DFT results

BaOsH₉ [#194]
functional: r²SCAN
NN Os–H separation: 1.67 Å
NN Ba–H separation: 2.70 Å

Co4PtIn5 [P4/mmm]
functional: r²SCAN
NN Co–In separation: 2.70 Å
NN Pt–In separation: 2.83 Å

TlCaYCl6 [P-31c]
functional: r2SCAN+rVV10
NN Y–Cl separation: 2.64 Å
NN Ca–Cl separation: 2.73 Å
NN Tl–Cl separation: 3.17 Å

Nb₂Co₂Pd [#127]
functional: r²SCAN
NN Nb–Co separation: 2.45 Å
NN Co–Pd separation: 2.71 Å

Mg₂NiF₆ [#136]
functional: r2SCAN+U
NN Mg–F separation: 1.98 Å
NN Ni–F separation: 2.00 Å

Pd₁₄CuGe [#38]
functional: r²SCAN
NN Pd–Ge separation: 2.59 Å
NN Pd–Cu separation: 2.60 Å
minimum Pd–Pd interatomic distance: 2.70 Å

FeCoAlSi [#216]
functional: r²SCAN
NN Co–Al separation: 2.40 Å
NN Fe–Al separation: 2.40 Å
NN Fe–Si separation: 2.40 Å

CaPdCu₂Si [#44]
functional: r²SCAN
NN Cu–Si separation: 2.31 Å
NN Pd–Si separation: 2.36 Å
NN Ca–Cu separation: 3.04 Å

ZrPd₃Zn₂ [#123]
functional: r²SCAN
NN Pd–Zn separation: 2.63 Å
NN Zr–Pd separation: 2.91 Å

SrCu₂SiP [#107]
functional: r²SCAN
NN Si–P separation: 2.36 Å
NN Cu–Si separation: 2.40 Å
NN Sr–P separation: 3.12 Å

Pd3Ag4Bi [I4/mmm]
functional: r²SCAN
NN Pd–Ag separation: 2.81 Å
NN Pd–Bi separation: 2.89 Å

Ag2TeS3 [Cmc21]
functional: r2SCAN+rVV10
NN Te–S separation: 2.38 Å
NN Ag–S separation: 2.51 Å